Relaxed structures from a DFT study of Ir on Al's site in In3AlAs4 (P-43m)

They can include metastable forms and reference structures, such as a clean host or a free molecule. Learned potentials proposed many of the starting structures, and made any amorphous part.

A periodic cell (Al5As24In18Ir), relaxed in r2SCAN+rVV10:
48
Lattice="-5.9727 -5.9727 5.9727 -5.9727 5.9727 5.9727 -5.9727 0 -11.9455" pbc="T T T"
As -7.417 1.437 -7.404
As -10.58 -1.464 -7.336
In -8.978 -3.055 -5.992
Al -5.982 0.01 -5.964
In -8.937 3.043 -5.991
As -10.607 -4.698 -4.675
As -7.444 -1.44 -4.571
As -10.518 1.496 -4.562
As -4.528 1.436 -4.525
In -11.937 -3.069 -3.05
In -14.802 0.007 -3.106
In -5.994 -2.971 -3.001
In -8.973 0.025 -3.009
In -2.99 -0.016 -2.955
In -11.948 3.088 -3.032
As -10.522 -1.455 -1.482
As -16.367 -1.282 -1.498
As -13.342 1.462 -1.489
As -4.589 -1.414 -1.421
As -7.403 1.43 -1.432
As -10.507 4.57 -1.42
In -8.963 -2.968 -0.001
Al -11.927 0.016 -0.043
Al -5.997 0.01 0.042
In -8.958 2.988 -0.001
As -13.332 -1.413 1.418
As -10.514 1.431 1.432
As -7.412 4.572 1.422
As -7.402 -1.46 1.483
As -1.537 -1.261 1.487
As -4.583 1.457 1.484
In -5.981 -3.068 3.05
In -11.926 -2.969 2.999
In -14.931 -0.019 2.954
In -8.949 0.024 3.009
In -5.974 3.081 3.024
In -3.113 0.006 3.099
As -13.397 1.438 4.523
As -10.483 -1.434 4.571
As -7.405 1.497 4.562
As -7.32 -4.693 4.679
In -8.95 -3.052 5.987
Al -11.941 0.017 5.964
Al -5.975 0.043 5.972
In -8.973 3.055 5.994
Ir -5.965 5.747 5.958
As -7.34 -1.469 7.333
As -10.499 1.442 7.405

A periodic cell (Al5As24In18Ir, atomic moments summing to 1.3 μB), relaxed in r2SCAN+rVV10:
48
Lattice="-5.9727 -5.9727 5.9727 -5.9727 5.9727 5.9727 -5.9727 0 -11.9455" pbc="T T T"
As -7.441 1.448 -7.4
In -8.974 -3.05 -5.977
Al -6.006 0.005 -5.985
In -8.973 3.051 -5.979
As -7.432 -1.444 -4.563
As -4.571 1.446 -4.573
As -10.522 1.466 -4.56
As -10.524 -4.668 -4.546
In -11.935 -3.04 -3.005
In -5.982 -2.977 -2.996
In -14.873 -0.008 -3.037
In -8.968 0.014 -3.011
In -3.036 -0.007 -3.04
In -11.936 3.046 -3.007
As -10.517 -1.436 -1.459
As -13.352 1.44 -1.463
As -4.565 -1.412 -1.439
As -7.404 1.425 -1.439
As -10.51 4.559 -1.413
In -8.963 -2.969 -0.002
Al -11.934 0.006 -0.014
Al -5.988 0.002 0.015
Ir -0.004 -0.002 0
In -8.959 2.974 -0.002
As -13.355 -1.413 1.436
As -1.429 -1.306 1.429
As -10.513 1.426 1.439
As -7.407 4.558 1.41
As -7.404 -1.441 1.458
As -4.569 1.439 1.458
In -11.936 -2.977 2.993
In -5.983 -3.043 3.003
In -14.882 -0.008 3.034
In -8.95 0.013 3.007
In -3.049 -0.005 3.035
In -5.979 3.045 3.001
As -7.402 -4.666 4.549
As -4.576 -1.474 4.573
As -10.491 -1.439 4.56
As -13.352 1.449 4.57
As -7.395 1.466 4.557
In -8.949 -3.047 5.97
Al -11.917 0.01 5.982
Al -5.974 0.006 5.973
In -8.943 3.053 5.972
As -7.373 -1.474 7.372
As -10.476 1.45 7.399
As -10.523 -1.308 10.52

A periodic cell (Al5As24In18Ir, charge +2), relaxed in r2SCAN+rVV10 with forces of up to 0.12 eV/Å left:
48
Lattice="-5.9727 -5.9727 5.9727 -5.9727 5.9727 5.9727 -5.9727 0 -11.9455" pbc="T T T"
In -8.965 0.048 -8.929
As -7.398 1.457 -7.393
In -8.948 -2.975 -6.001
Al -5.986 -0.001 -5.954
In -8.963 3.003 -5.931
As -10.58 -4.619 -4.61
As -7.419 -1.436 -4.533
As -10.51 1.424 -4.545
As -4.539 1.43 -4.539
In -11.97 -2.974 -2.992
In -8.945 0.008 -2.97
In -3.009 -0.034 -2.997
In -11.891 2.995 -2.989
In -5.972 2.977 -2.982
As -10.501 -1.445 -1.444
As -4.566 -1.42 -1.424
As -16.548 -1.348 -1.368
As -13.379 1.446 -1.444
As -7.392 1.431 -1.419
As -10.519 4.565 -1.419
In -8.962 -2.999 -0.002
Al -11.935 0.001 -0.025
Al -5.984 0.002 0.027
Ir -0.009 -0.005 0.007
In -8.961 2.978 -0.003
As -13.352 -1.422 1.424
As -7.417 -1.448 1.437
As -1.389 -1.36 1.376
As -10.522 1.429 1.42
As -4.542 1.447 1.449
As -7.404 4.565 1.415
In -5.948 -2.974 2.978
In -14.908 -0.036 2.994
In -8.971 0.001 2.968
In -11.947 2.979 2.977
In -6.028 3 2.984
As -10.498 -1.442 4.528
As -4.544 -1.433 4.543
As -13.382 1.432 4.533
As -7.408 1.423 4.54
As -7.335 -4.618 4.604
Al -11.934 -0.006 5.947
In -8.96 2.994 5.928
In -8.967 -2.983 5.995
Al -5.975 0.006 5.973
As -7.41 -1.429 7.401
As -10.524 1.446 7.393
In -8.952 0.05 8.933

A periodic cell (Al5As24In18Ir, charge +4, atomic moments summing to 1.2 μB), relaxed in r2SCAN+rVV10:
48
Lattice="-5.9727 -5.9727 5.9727 -5.9727 5.9727 5.9727 -5.9727 0 -11.9455" pbc="T T T"
As -7.331 -1.348 -10.584
In -8.977 0.054 -8.929
As -10.506 -1.443 -7.401
As -7.389 1.437 -7.394
In -8.921 -2.972 -5.994
Al -5.979 -0.006 -5.942
In -8.942 2.974 -5.928
As -10.594 -4.599 -4.616
As -10.518 1.419 -4.562
As -7.401 -1.435 -4.521
As -4.544 1.434 -4.54
In -11.982 -2.976 -2.982
In -8.953 0.009 -2.978
In -3.017 -0.02 -2.996
In -11.875 2.963 -2.967
In -5.983 2.979 -2.997
As -10.493 -1.446 -1.445
As -4.551 -1.404 -1.403
As -13.373 1.43 -1.428
As -7.4 1.437 -1.429
As -10.521 4.58 -1.427
In -8.961 -3.015 -0.003
Al -11.911 -0.007 -0.018
Al -6.013 -0.006 0.018
Ir -0.009 0.004 0.007
In -8.956 2.981 -0.004
As -13.361 -1.406 1.408
As -7.427 -1.45 1.442
As -10.512 1.438 1.422
As -4.557 1.438 1.433
As -7.397 4.588 1.419
In -5.94 -2.974 2.98
In -14.905 -0.024 2.991
In -8.967 0.007 2.973
In -11.931 2.98 2.988
In -6.046 2.975 2.967
As -10.518 -1.433 4.517
As -13.377 1.44 4.525
As -7.329 -4.596 4.625
As -7.397 1.417 4.557
Al -11.941 0.003 5.931
In -8.977 2.963 5.927
In -9.003 -2.97 5.995
Al -5.965 -0.012 5.966
As -7.406 -1.431 7.397
As -10.537 1.434 7.4
In -8.943 0.051 8.92
As -10.601 -1.335 10.598

A periodic cell (Al5As24In18Ir, charge -2), relaxed in r2SCAN+rVV10:
48
Lattice="-5.9727 -5.9727 5.9727 -5.9727 5.9727 5.9727 -5.9727 0 -11.9455" pbc="T T T"
As -7.505 1.423 -7.423
Al -6.046 0.002 -6.026
In -9.001 3.095 -6.032
In -9.012 -3.142 -5.949
As -7.459 -1.457 -4.591
As -10.549 1.494 -4.58
As -4.622 1.459 -4.631
As -10.499 -4.766 -4.518
In -14.834 -0.114 -3.066
In -3.068 0.023 -3.103
In -11.913 -3.133 -3.032
In -6.001 -2.965 -2.996
In -9.005 0.016 -3.048
In -12.01 3.079 -3.028
As -10.551 -1.435 -1.481
As -4.562 -1.407 -1.462
As -13.357 1.409 -1.483
As -7.418 1.408 -1.462
As -10.522 4.537 -1.413
In -8.977 -2.932 -0.008
Al -11.951 0 -0.01
Al -5.99 -0.005 -0.001
In -8.968 2.956 -0.007
As -13.375 -1.412 1.445
As -1.435 -1.234 1.426
As -7.412 4.538 1.399
As -7.395 -1.439 1.466
As -10.523 1.414 1.451
As -4.58 1.409 1.461
In -6.023 -3.132 3.007
In -11.94 -2.97 2.984
In -3.105 -0.111 3.045
In -8.936 0.02 3.031
In -5.923 3.076 3.009
In -14.863 0.018 3.088
As -7.437 -4.761 4.504
As -4.629 -1.546 4.604
As -10.487 -1.448 4.574
As -13.324 1.466 4.62
As -7.387 1.494 4.563
In -8.932 -3.133 5.919
Ir -5.98 -5.962 5.961
Al -11.896 0.011 6.011
Al -5.982 -0.01 5.965
In -8.926 3.104 6.011
As -7.338 -1.547 7.321
As -10.426 1.43 7.401
As -10.523 -1.241 10.507

A periodic cell (Al5As24In18Ir, charge -2, atomic moments summing to 1.3 μB), relaxed in r2SCAN+rVV10:
48
Lattice="-5.9727 -5.9727 5.9727 -5.9727 5.9727 5.9727 -5.9727 0 -11.9455" pbc="T T T"
As -10.559 -1.454 -7.355
As -7.388 1.416 -7.438
Al -5.962 0.015 -5.992
In -8.94 3.002 -6.04
In -8.997 -3.032 -5.924
As -10.604 -4.66 -4.648
As -7.409 -1.406 -4.561
As -10.523 1.481 -4.559
As -4.535 1.446 -4.545
In -11.885 -3.035 -3.045
In -5.986 -2.953 -2.98
In -14.872 -0.045 -3.031
In -8.975 0.033 -3.008
In -12 3.03 -3.003
In -2.959 0.052 -2.948
As -16.428 -1.376 -1.467
As -10.529 -1.406 -1.442
As -4.542 -1.419 -1.426
As -13.381 1.437 -1.431
As -7.397 1.444 -1.439
As -10.506 4.551 -1.441
In -8.963 -2.943 0
Al -11.957 0.017 0
Al -5.967 0.013 0.001
In -8.96 2.998 -0.001
As -13.379 -1.419 1.426
As -7.395 -1.41 1.445
As -10.524 1.446 1.439
As -4.538 1.431 1.427
As -7.414 4.552 1.442
As -1.478 -1.359 1.454
In -14.962 0.051 2.946
In -11.935 -2.953 2.98
In -6.03 -3.035 3.045
In -3.046 -0.051 3.026
In -8.948 0.034 3.008
In -5.921 3.023 2.996
As -13.389 1.448 4.545
As -7.32 -4.656 4.647
As -10.517 -1.402 4.561
As -7.399 1.481 4.559
In -8.927 -3.028 5.919
Al -11.962 0.019 5.992
Al -5.976 0.016 5.974
In -8.973 3.01 6.039
Ir -5.966 5.787 5.958
As -7.361 -1.457 7.357
As -10.53 1.422 7.434

A periodic cell (Al5As24In18Ir, charge -4), relaxed in r2SCAN+rVV10 with forces of up to 0.17 eV/Å left:
48
Lattice="-5.9727 -5.9727 5.9727 -5.9727 5.9727 5.9727 -5.9727 0 -11.9455" pbc="T T T"
As -7.379 1.366 -7.487
As -10.576 4.601 -7.316
In -8.95 2.968 -6.106
Al -11.94 -0.004 -5.963
Al -5.934 0.03 -6.029
In -8.983 -2.981 -5.873
As -10.554 -4.603 -4.59
As -13.334 -1.463 -4.558
As -10.532 1.49 -4.551
As -4.538 1.471 -4.58
As -13.263 4.639 -4.646
As -7.352 -1.36 -4.539
In -11.848 -3.002 -2.998
In -8.977 0.047 -3.011
In -2.941 0.098 -2.973
In -12.106 2.985 -2.996
In -5.975 -2.935 -2.938
In -14.937 -0.134 -2.944
As -10.522 4.507 -1.463
As -4.471 -1.429 -1.417
As -10.536 -1.34 -1.392
As -13.434 1.393 -1.369
As -7.387 1.453 -1.447
In -8.954 -2.885 0.016
Ir -17.865 0.029 0.001
Al -5.921 0.025 -0.046
In -8.952 3.004 0.01
Al -11.986 0.029 0.062
As -13.432 -1.429 1.43
As -7.373 -1.335 1.418
As -4.468 1.393 1.377
As -10.53 1.465 1.464
As -7.386 4.511 1.481
In -2.974 -0.159 2.934
In -6.071 -3.005 3.025
In -11.945 -2.939 2.96
In -14.958 0.084 2.996
In -8.94 0.055 3.024
In -5.816 2.966 3.001
As -7.321 -4.629 4.626
As -4.576 -1.462 4.573
As -10.556 -1.363 4.554
As -13.374 1.471 4.608
As -7.381 1.486 4.573
In -8.911 -2.986 5.869
Al -11.971 0.028 6.045
In -8.936 2.99 6.129
As -10.531 1.39 7.488

A periodic cell (Al5As24In18Ir, charge -3, atomic moments summing to 0.7 μB), relaxed in r2SCAN+rVV10:
48
Lattice="-5.9727 -5.9727 5.9727 -5.9727 5.9727 5.9727 -5.9727 0 -11.9455" pbc="T T T"
As -7.339 -1.299 -10.561
As -7.431 1.408 -7.439
As -10.559 -1.484 -7.348
In -8.966 3.038 -6.055
Ir -11.92 -5.95 -5.98
Al -11.941 0.001 -5.964
Al -5.983 0.025 -6.015
In -8.994 -3.052 -5.899
As -13.319 -1.486 -4.58
As -7.4 -1.4 -4.554
As -10.528 1.491 -4.555
As -4.573 1.474 -4.593
As -10.535 -4.657 -4.544
In -11.874 -3.045 -3.001
In -5.978 -2.94 -2.959
In -14.885 -0.113 -2.987
In -8.979 0.043 -3.015
In -2.991 0.074 -3.024
In -12.033 3.038 -2.999
As -10.532 -1.372 -1.421
As -4.513 -1.406 -1.434
As -16.516 -1.322 -1.39
As -13.385 1.416 -1.419
As -7.392 1.446 -1.442
As -10.508 4.542 -1.428
In -8.959 -2.905 0.013
Al -11.959 0.03 0.033
Al -5.948 0.019 -0.012
In -8.953 2.996 0.009
As -13.394 -1.404 1.446
As -7.375 -1.384 1.449
As -4.514 1.405 1.426
As -7.393 4.54 1.445
As -10.516 1.452 1.466
In -6.024 -3.057 3.025
In -11.936 -2.939 2.981
In -3.015 -0.126 2.994
In -8.929 0.043 3.032
In -14.911 0.075 3.037
In -5.864 3.025 3.001
As -7.374 -4.663 4.57
As -10.515 -1.392 4.571
As -13.342 1.478 4.618
As -7.374 1.491 4.568
In -8.916 -3.046 5.906
Al -11.925 0.033 6.033
In -8.922 3.052 6.063
As -10.465 1.422 7.446

A periodic cell (Al5As24In18Ir, charge -1, atomic moments summing to 0.7 μB), relaxed in r2SCAN+rVV10:
48
Lattice="-5.9727 -5.9727 5.9727 -5.9727 5.9727 5.9727 -5.9727 0 -11.9455" pbc="T T T"
As -7.441 1.452 -7.398
As -10.583 -1.487 -7.328
In -8.996 -3.088 -5.954
Al -11.944 0.035 -5.97
Al -6.002 0.018 -5.982
In -8.957 3.085 -6.001
Ir -11.936 5.784 -5.979
As -10.573 -4.727 -4.605
As -13.301 -1.491 -4.614
As -7.447 -1.436 -4.574
As -10.526 1.513 -4.563
As -4.561 1.458 -4.562
In -14.801 -0.017 -3.101
In -11.907 -3.081 -3.035
In -5.989 -2.954 -2.995
In -8.979 0.038 -3.022
In -3.005 0.03 -3.008
In -11.966 3.094 -3.01
As -10.524 -1.43 -1.474
As -16.395 -1.272 -1.506
As -13.343 1.451 -1.472
As -4.566 -1.395 -1.441
As -7.401 1.435 -1.44
As -10.502 4.572 -1.409
In -8.96 -2.941 0.002
Al -11.931 0.018 -0.019
Al -5.984 0.012 0.025
In -8.956 2.988 0
As -13.347 -1.395 1.444
As -10.51 1.437 1.445
As -7.409 4.573 1.413
As -7.393 -1.436 1.48
As -1.508 -1.256 1.502
As -4.57 1.446 1.47
In -5.999 -3.081 3.038
In -11.924 -2.954 3
In -14.906 0.03 3.011
In -8.935 0.038 3.026
In -5.946 3.086 3.005
In -3.109 -0.015 3.1
As -7.341 -4.725 4.609
As -10.47 -1.431 4.58
As -13.356 1.462 4.568
As -7.387 1.512 4.566
In -8.918 -3.086 5.951
Al -11.914 0.024 5.986
In -8.947 3.092 6.003
As -10.466 1.456 7.401

A periodic cell (Al5As24In18Ir, charge -1, atomic moments summing to 2 μB), relaxed in r2SCAN+rVV10:
48
Lattice="-5.9727 -5.9727 5.9727 -5.9727 5.9727 5.9727 -5.9727 0 -11.9455" pbc="T T T"
As -7.395 1.427 -7.423
In -8.976 -2.99 -5.953
Al -5.968 0.008 -5.987
In -8.968 2.988 -6.009
As -10.552 -4.576 -4.58
As -4.538 1.437 -4.551
As -7.398 -1.416 -4.548
As -10.518 1.439 -4.545
In -11.922 -2.99 -3.005
In -5.975 -2.971 -2.98
In -8.961 0.011 -2.993
In -2.97 0.023 -2.977
In -11.976 2.987 -2.993
As -10.522 -1.41 -1.425
As -4.531 -1.427 -1.429
As -13.393 1.427 -1.421
As -7.396 1.438 -1.435
As -10.517 4.542 -1.439
In -8.96 -2.968 -0.003
Al -11.962 0.006 0.009
Al -5.961 0.007 -0.008
Ir -0.005 -0.005 0.003
In -8.961 2.991 -0.003
As -13.388 -1.431 1.428
As -7.399 -1.413 1.423
As -10.524 1.439 1.433
As -4.526 1.427 1.42
As -7.403 4.539 1.436
In -11.943 -2.973 2.977
In -5.995 -2.99 3
In -14.948 0.023 2.972
In -8.958 0.011 2.989
In -2.976 -0.031 2.972
In -5.941 2.988 2.991
As -10.521 -1.415 4.545
As -4.549 -1.429 4.547
As -13.38 1.437 4.547
As -7.401 1.439 4.543
As -7.365 -4.577 4.576
As -4.58 4.574 4.578
In -8.942 -2.991 5.947
Al -11.953 0.007 5.985
Al -5.975 0 5.973
In -8.954 2.986 6.003
As -7.401 -1.429 7.399
As -10.525 1.426 7.42
As -7.374 4.567 7.371
In -8.973 -0.03 8.972

A periodic cell (Al5As24In18Ir, charge +1, atomic moments summing to 0.7 μB), relaxed in r2SCAN+rVV10 with forces of up to 0.17 eV/Å left:
48
Lattice="-5.9727 -5.9727 5.9727 -5.9727 5.9727 5.9727 -5.9727 0 -11.9455" pbc="T T T"
As -7.405 1.436 -7.408
In -8.95 -3.005 -5.993
Al -5.976 0.003 -5.964
In -8.942 3.008 -5.96
As -10.58 -4.65 -4.646
As -10.514 1.454 -4.553
As -7.424 -1.43 -4.55
As -4.529 1.432 -4.535
In -11.95 -3.025 -3.021
In -5.984 -2.982 -2.997
In -14.865 0.02 -3.045
In -8.958 0.016 -2.985
In -2.998 -0.023 -2.973
In -11.922 3.044 -3.024
As -10.514 -1.451 -1.463
As -13.357 1.459 -1.468
As -4.577 -1.42 -1.422
As -16.455 -1.319 -1.41
As -7.395 1.431 -1.424
As -10.51 4.562 -1.426
In -8.962 -2.981 -0.004
Al -11.933 0.009 -0.035
Al -5.989 0.006 0.035
In -8.958 2.983 0
As -13.341 -1.421 1.418
As -1.466 -1.312 1.413
As -10.521 1.43 1.425
As -7.407 4.566 1.425
As -7.407 -1.457 1.46
As -4.565 1.457 1.465
In -11.933 -2.984 2.994
In -5.968 -3.025 3.017
In -14.919 -0.03 2.968
In -8.959 0.015 2.983
In -3.056 0.021 3.045
In -5.997 3.043 3.017
As -10.499 -1.426 4.545
As -13.395 1.434 4.526
As -7.346 -4.643 4.649
As -4.575 -1.454 4.577
As -7.407 1.456 4.552
In -8.973 -3 5.989
Al -11.946 0.008 5.958
Al -5.976 0.02 5.974
In -8.974 3.012 5.96
Ir -5.975 5.887 5.969
As -7.375 -1.453 7.371
As -10.515 1.435 7.408

A periodic cell (Al5As24In18Ir, charge +3, atomic moments summing to 0.6 μB), relaxed in r2SCAN+rVV10 with forces of up to 0.12 eV/Å left:
48
Lattice="-5.9727 -5.9727 5.9727 -5.9727 5.9727 5.9727 -5.9727 0 -11.9455" pbc="T T T"
As -7.329 -1.356 -10.565
As -10.513 -1.443 -7.396
As -7.39 1.441 -7.401
In -8.931 -2.967 -6
Al -5.986 -0.008 -5.949
In -8.947 2.984 -5.934
As -10.589 -4.614 -4.614
As -10.51 1.417 -4.556
As -7.409 -1.439 -4.522
As -4.542 1.436 -4.547
In -11.971 -2.971 -2.985
In -8.941 0.008 -2.971
In -3.018 -0.027 -3.006
In -11.878 2.974 -2.981
In -5.977 2.977 -2.994
As -10.5 -1.442 -1.446
As -4.56 -1.409 -1.41
As -13.376 1.44 -1.439
As -7.391 1.437 -1.424
As -10.518 4.574 -1.423
In -8.962 -2.988 -0.001
Al -11.922 0.006 -0.028
Al -5.994 0.008 0.024
Ir -0.01 -0.001 0.007
In -8.959 2.973 -0.004
As -13.353 -1.41 1.409
As -7.414 -1.444 1.44
As -10.524 1.438 1.421
As -4.549 1.443 1.444
As -7.404 4.577 1.419
In -5.946 -2.97 2.979
In -14.903 -0.033 2.998
In -8.976 0.008 2.967
In -3.013 0.047 3.011
In -11.941 2.979 2.993
In -6.041 2.986 2.976
As -10.508 -1.437 4.518
As -13.382 1.434 4.539
As -7.405 1.42 4.549
As -7.33 -4.609 4.613
Al -11.935 -0.007 5.943
In -8.975 2.974 5.93
In -8.991 -2.973 5.998
Al -5.973 -0.005 5.97
As -7.408 -1.438 7.395
As -10.534 1.433 7.404
In -8.934 0.047 8.934
As -10.603 -1.344 10.578

A periodic cell (Al11As48In36Ir, atomic moments summing to 1.3 μB), relaxed in r2SCAN+rVV10:
96
Lattice="5.9727 11.9455 5.9727 5.9727 5.9727 -11.9455 -5.9727 11.9455 -5.9727" pbc="T T T"
As 1.373 19.308 -16.489
In 2.985 11.94 -14.927
In 0.013 14.929 -14.937
In 2.98 17.932 -14.924
As 4.541 13.367 -13.367
As 1.429 16.487 -13.369
As 4.549 19.348 -13.362
In 2.996 8.965 -11.957
Al -0.014 11.944 -11.932
Al 5.97 11.941 -11.937
In 2.981 14.924 -11.941
Al -0.001 17.909 -11.942
Al 5.972 17.91 -11.942
In 2.988 20.9 -11.936
As 4.544 10.515 -10.51
As 1.42 13.367 -10.509
As 7.399 13.373 -10.514
As -1.434 16.485 -10.51
As 4.541 16.484 -10.515
As 1.424 19.341 -10.514
As 4.545 22.461 -10.513
In 3.031 5.985 -8.995
In 0.007 8.955 -8.961
In 2.983 11.942 -8.952
In 8.955 11.941 -8.959
In -0.021 14.915 -8.952
In 5.974 14.931 -8.956
In 2.98 17.91 -8.957
In 5.97 20.899 -8.959
In 2.983 23.888 -8.958
In 5.984 8.976 -8.943
As 4.553 7.403 -7.399
As 1.424 10.514 -7.395
As 7.409 10.527 -7.381
As -1.453 13.36 -7.385
As 4.544 13.373 -7.399
As 1.421 16.474 -7.404
As 7.409 16.494 -7.408
As 4.544 19.338 -7.402
As 10.542 19.3 -7.359
As 1.424 22.459 -7.401
As 7.389 22.463 -7.397
As 4.539 25.321 -7.401
In 2.982 2.984 -5.965
Al 0.019 5.971 -5.982
In 2.987 8.958 -5.972
Al -0.011 11.935 -5.963
Ir -5.952 11.956 -5.983
Al 5.975 11.953 -5.965
In -3.01 14.919 -5.951
In 2.983 14.925 -5.97
In 8.978 14.937 -5.989
Al -0.008 17.9 -5.981
Al 5.98 17.912 -5.975
In 2.986 20.898 -5.979
As 4.548 16.485 -4.551
As 10.601 16.518 -4.619
As 1.432 19.326 -4.562
As 7.411 19.348 -4.554
As 1.427 7.402 -4.54
As -1.445 10.514 -4.54
As 4.546 10.518 -4.544
As 1.423 13.367 -4.543
As 7.411 13.386 -4.542
As -1.434 16.48 -4.539
As 4.522 22.455 -4.525
In 2.98 5.968 -2.981
In -0.013 8.957 -2.984
In 5.968 8.954 -2.985
In 2.985 11.944 -2.985
In 0 14.927 -2.981
In 5.977 14.936 -2.984
In 2.99 17.912 -2.994
In -0.001 20.881 -3.007
In 2.943 23.877 -2.95
As 7.43 16.495 -1.452
As 1.42 4.536 -1.419
As 4.539 7.397 -1.425
As 1.425 10.512 -1.43
As 4.548 13.372 -1.43
As 1.432 16.489 -1.431
As -1.425 19.335 -1.436
As 4.552 19.336 -1.436
As 1.347 22.443 -1.373
In 2.983 8.958 0.003
Al 5.97 11.939 0.004
In 2.988 14.931 -0.005
Al 0 17.91 -0.001
In 2.985 20.892 -0.003
As 4.542 10.516 1.43
As 1.424 13.378 1.42
As 7.391 13.37 1.44
As 4.546 16.491 1.421
As 1.431 19.333 1.427
In 2.992 11.962 2.984
In 5.957 14.928 2.998

A periodic cell (Al11As48In36Ir, charge +2), relaxed in r2SCAN+rVV10:
96
Lattice="5.9727 11.9455 5.9727 5.9727 5.9727 -11.9455 -5.9727 11.9455 -5.9727" pbc="T T T"
In 0.032 14.926 -14.925
As 1.425 16.491 -13.365
As 4.546 25.312 -13.37
In 2.976 8.97 -11.906
Al 0.004 11.951 -11.938
In -2.974 14.943 -11.944
In 2.997 14.93 -11.937
Al 0.005 17.92 -11.933
In 2.986 20.896 -11.935
As 4.548 10.525 -10.517
As 1.427 13.38 -10.514
As -1.427 16.493 -10.512
As 4.54 16.498 -10.51
As 1.427 19.346 -10.511
As 7.403 19.356 -10.512
As 4.544 22.457 -10.515
In -2.974 11.981 -8.969
In 0.009 14.949 -8.956
In 5.962 14.928 -8.969
In 2.977 17.92 -8.954
In 5.961 20.898 -8.956
In 2.982 23.878 -8.964
In 2.974 6.006 -8.946
In -0.001 8.971 -8.946
In 5.939 8.966 -8.948
In 2.981 11.958 -8.95
As 4.546 7.396 -7.393
As 1.432 10.52 -7.399
As 7.416 10.502 -7.41
As -1.421 13.37 -7.398
As 4.546 13.379 -7.401
As 1.426 16.497 -7.386
As 7.391 16.493 -7.398
As 4.536 19.344 -7.399
As 1.424 22.46 -7.405
As 7.403 22.454 -7.409
As 4.539 25.319 -7.415
As 10.57 19.284 -7.343
Al 0.006 5.978 -5.966
In 2.988 8.975 -5.964
Al 0.012 11.947 -5.968
Al 5.975 11.943 -5.99
In -2.976 14.939 -6.004
In 2.983 14.93 -5.973
In 8.946 14.923 -6.007
Al -0.018 17.916 -5.968
Al 5.957 17.916 -5.972
In 2.975 20.899 -5.984
In -2.977 8.951 -5.937
As -4.599 13.309 -4.598
As 10.572 16.549 -4.605
As 1.431 7.407 -4.544
As -1.42 10.519 -4.546
As 4.558 10.524 -4.546
As 1.433 13.374 -4.545
As 7.409 13.375 -4.543
As -1.438 16.476 -4.529
As 4.539 16.488 -4.547
As 1.427 19.348 -4.533
As 7.39 19.343 -4.544
As 4.53 22.452 -4.544
In 0.038 2.996 -2.993
In -2.977 5.977 -2.976
In 2.996 5.986 -2.991
In 0.008 8.957 -2.975
In 5.971 8.957 -2.99
In -2.971 11.911 -2.97
In 2.99 11.946 -2.996
In 0.009 14.923 -2.986
In 5.959 14.927 -2.997
In 2.981 17.905 -2.988
In -0.036 20.897 -2.996
As 1.429 4.552 -1.424
As -1.426 7.405 -1.424
As 4.544 7.407 -1.425
As 1.434 10.525 -1.432
As -1.43 13.382 -1.428
As 4.544 13.37 -1.435
As 1.428 16.483 -1.427
As 7.4 16.477 -1.439
As 4.531 19.346 -1.433
As 1.37 22.52 -1.369
Ir -0.001 0.005 -0.001
Al 0.003 5.981 0.003
In 2.976 8.955 -0.009
Al 0 11.932 0.001
Al 5.972 11.944 -0.015
In 2.988 14.924 -0.01
Al -0.002 17.899 -0.001
As 1.427 7.409 1.429
As 4.545 10.521 1.419
As 7.4 13.371 1.419
As 4.537 16.478 1.433
As 1.423 19.335 1.425
In 2.976 5.975 2.977
In 2.971 11.909 2.973

A periodic cell (Al11As48In36Ir, charge -1, atomic moments summing to 2 μB), relaxed in r2SCAN+rVV10:
96
Lattice="5.9727 11.9455 5.9727 5.9727 5.9727 -11.9455 -5.9727 11.9455 -5.9727" pbc="T T T"
As 1.426 16.49 -13.381
In 2.981 14.932 -11.955
Al 0 17.915 -11.951
In 2.988 20.908 -11.947
As 4.548 10.508 -10.52
As 1.428 13.37 -10.52
As -1.429 16.487 -10.518
As 4.546 16.483 -10.52
As 1.429 19.346 -10.519
As 4.542 22.467 -10.515
In 5.997 8.944 -8.972
In 2.99 11.936 -8.966
In -0.008 14.921 -8.959
In 5.981 14.933 -8.954
In 2.987 17.913 -8.964
In 5.974 20.907 -8.962
In 2.981 23.889 -8.952
In 5.946 26.888 -8.971
As 4.546 7.396 -7.409
As 1.427 10.515 -7.402
As 7.401 10.522 -7.398
As -1.437 13.369 -7.399
As 4.545 13.369 -7.403
As 1.425 16.484 -7.406
As 7.41 16.487 -7.401
As 4.548 19.34 -7.408
As 10.551 19.308 -7.364
As 1.425 22.453 -7.397
As 7.401 22.467 -7.406
As 4.542 25.313 -7.393
In 2.986 8.947 -5.981
Al -0.006 11.942 -5.973
Al 5.971 11.942 -5.968
In 2.986 14.927 -5.975
Al 0.004 17.915 -5.974
Al 5.981 17.912 -5.975
In 2.996 20.9 -5.974
In 8.973 20.889 -5.997
Al 5.974 23.885 -5.975
In -3 14.916 -5.948
In 8.97 14.941 -5.947
As -4.58 13.336 -4.578
As 10.55 16.518 -4.578
As 1.433 19.341 -4.551
As 1.424 7.397 -4.543
As -1.436 10.518 -4.547
As 4.538 10.512 -4.548
As 1.425 13.374 -4.543
As 7.393 13.369 -4.538
As -1.426 16.495 -4.544
As 4.548 16.481 -4.548
As 7.413 19.336 -4.549
As 4.553 22.458 -4.546
In 2.979 5.963 -2.983
In -0.01 8.961 -2.992
In 5.969 8.955 -2.987
In 2.981 11.941 -2.986
In -3.002 11.967 -3.002
In -0.002 14.936 -2.984
In 5.971 14.928 -2.976
In -2.978 17.927 -2.977
In 2.993 17.916 -2.991
In 8.972 17.888 -2.998
In 0.025 20.915 -2.975
In 5.983 20.892 -2.995
In 2.974 23.861 -2.972
As 1.426 4.534 -1.425
As -1.429 7.397 -1.429
As 4.542 7.396 -1.428
As 1.425 10.51 -1.426
As -1.426 13.373 -1.426
As 4.537 13.366 -1.424
As 1.43 16.494 -1.431
As 7.399 16.485 -1.418
As 4.553 19.34 -1.431
As -1.424 19.359 -1.424
As 1.395 22.489 -1.393
Al 0.002 5.965 0.002
In 2.991 8.959 0.008
Al 0 11.944 0
Al 5.971 11.939 0.008
In 2.983 14.933 0.002
In 8.951 14.919 0.011
Al -0.001 17.922 -0.001
Al 5.97 17.911 0.002
In 2.975 20.914 -0.026
Ir 0 23.884 0.001
As 1.43 7.398 1.431
As 4.544 10.515 1.437
As 1.425 13.371 1.426
As 7.396 13.364 1.442
As 4.539 16.493 1.43
As 1.421 19.358 1.422
In 3.001 11.967 3.002
In 5.948 14.916 3.002
In 2.976 17.929 2.977
